compound & case & functional & remark & energy change of reaction from isolated reactants to adsorbed products [eV] \\
\hline
hydroxylated monoclinic HfO$_{2}$($\bar{1}$11) surface with 2.3 terminal and 2.3 bridging OH groups per nm² & reaction O-H* + RuO4 → O-RuO3(OH)*, 1.31 nm² cell & optB88-vdW//r2SCAN+rVV10 & not checked against measurements; other bonds change too; the reference surface relaxed to a lower form; the surface rearranged as it relaxed & -0.81 \\